DFT results

Calculations on the neutral V_Bi defect (site 1 of 2) in BiTe2 (C2/m) (36-atom cell, Te-rich growth conditions) with r²SCAN+D4+SOC (remark: doubtful: it includes the strain energy of another functional's geometry) yield an energy of formation of 1.09 eV.
Calculations on ordered InP0.5Sb0.5(100) surface (C2) (thickness t = 10.9 Å) with PBEsol yield an electron affinity (EA) of 4.12 eV.
Calculations on Pd4Pt4Mg(110) surface (I4/mmm) (thickness t = 11.8 Å) with LDA yield an E_vac − E_F of 5.65 eV.
Calculations on ordered Mg2Sn0.5Ge0.5O4 (Cm) with WC (remark: doubtful) yield a hole effective mass (harmonic mean over directions) of 1.978 m_e.
Calculations on the neutral V_Pt defect in SnPt2MgSr (I-4m2) (25-atom supercell, referenced to the pure elements) with r²SCAN yield an energy of formation of 2.17 eV.
Calculations on CuAg4S2(0001) surface (R-3m) (thickness t = 14.2 Å) with r²SCAN yield an E_vac − E_F of 4.56 eV.
With optB88-vdW, we obtain for Rh3GeBi2(100) surface (Cmc21) (thickness t = 11.6 Å) a density of states within about 0.2 eV of the Fermi energy of 0.683 states/eV per atom.
With PBEsol, we obtain for InAuSc(10-10) surface (P63/mmc) (thickness t = 8.3 Å) a surface energy of 1.40 J m-2.
With HSE06, we obtain for the Li_Zn defect in Bi2Zn2Ba (P-3m1) (1 out of 12) a density of states within about 0.4 eV of the Fermi energy of 0.192 states/eV per atom.
Calculations on rubidium hydrogen sulfide(11-20) surface (R3m) (thickness t = 15.5 Å) with MVS yield an ionization potential (IP) of 4.96 eV.
With vdW-DF, we obtain for Rh5TiSc2B2 (P4/mbm) a density of states within about 0.4 eV of the Fermi energy of 0.321 states/eV per atom.
Calculations on CuNi5(11-20) surface (P-6m2) (thickness t = 7.4 Å) with PET-OMat-S (machine-learned potential) yield a surface energy of 2.28 J m-2.
Calculations on IrY2LaO7 (Cmcm) with r²SCAN (remark: doubtful: the cell and its end members may not have kept one structure) yield a formation energy referenced to the Cmcm phases of La3IrO7 and Y3IrO7 of -27.27 meV/atom.
Calculations on ordered Bi2SSe0.5Te1.5 (Imm2) with SOGGA yield a theoretical band gap of 0.00 eV.
Calculations on the neutral V_Mo defect (6-fold site) in NiMo9Si6 (C2) (32-atom supercell, referenced to the pure elements) with MACE-MPA-0 (machine-learned potential) yield an energy of formation of 1.69 eV.
Calculations on the (10-11) surface of Ti4Ir2Co (R-3m) (10.9 Å film) with LDA yield a density of states within about 0.2 eV of the Fermi energy of 1.238 states/eV per atom and a largest atomic spin magnetic moment of 0.001 μB.
Calculations on the neutral V_Se defect in AgYSeTe (Cmm2) (32 atoms per supercell) with HSE06 yield a theoretical largest gap near E_F of 1.526 eV and a theoretical energy gap between occupied and unoccupied states of 1.526 eV.
Calculations on MoZr2Ge6 (C222) with HSE06 yield a theoretical band gap of 0.00 eV.
Calculations on V substituting for Hf (site 1 of 3) in Hf3SnO8 (P2) (1 in 6) with r²SCAN yield a total spin magnetic moment of the cell of 1 μB and a largest atomic spin magnetic moment of 0.842 μB.
With PBEsol, we obtain for Co6Hf2B (Fm-3m) a min. optical phonon freq. at Γ (imag. as negative) of 94.76 cm⁻¹.
Calculations on the (11-20) surface of ScCu4P2 (R-3m) (5.9 Å film) with PBEsol yield an E_vac − E_F of 4.67 eV.
Calculations on CuBa2N2 (I4/mmm) with HISS yield a density of states within about 0.4 eV of the Fermi energy of 0.506 states/eV per atom.
Calculations on the (100) surface of Au2Ag3Cu2 (Cmmm) (10.2 Å film) with r²SCAN yield a mean NN distance of 2.621 angstrom, a separation of the film's two opposite outermost atomic planes of 8.297 angstrom and a minimum distance between any two atoms of 2.423 angstrom.
With MS1, we obtain for L12 Ni3Ge a density of states within about 0.4 eV of the Fermi energy of 0.633 states/eV per atom.